Task: estimate the r2SCAN + transition-state theory result for hydrogen interstitial (H_i) in low-density amorphous InGaZnO<sub>4</sub>, density 4.75 g/cc (168-atom model no. 1) (remark: a learned potential made the glass; the activation energy is too high, to judge by measurements).
Answer: lg(D / cm² s⁻¹) at 100 °C for q = +1 -15.4

Q: What does HSE06 (relaxed in HSE06) + transition-state theory with r2SCAN prefactors give for interstitial H in amorphous In-W-Zn oxide (In:W:Zn = 3:1:2) (155-atom sample no. 4) (remark: a learned potential made the glass; the activation energy is too high, to judge by measurements on In-Ga-Zn oxides)?
A: The log10 of the defect diffusion coefficient in cm²/s at 100 °C, with the Fermi level at the CBM and trapping at charge -1 is -22.1, the log10 of the defect diffusion coefficient in cm²/s at 200 °C, with the Fermi level at the CBM and trapping at charge -1 is -17.9, the log10 of the defect diffusion coefficient in cm²/s at 300 °C, with the Fermi level at the CBM and trapping at charge -1 is -15.2 and the log10 of the defect diffusion coefficient in cm²/s at 400 °C, with the Fermi level at the CBM and trapping at charge -1 is -13.3.